DFT results

orthorhombic V3Ta3Se4 in Amm2
functional: HISS
remark: doubtful: it includes the strain energy of another functional's geometry
excess enthalpy over a mechanical mixture of I4/mmm Ta3Se2 and I4/mmm V3Se2: 2.708 meV atom⁻¹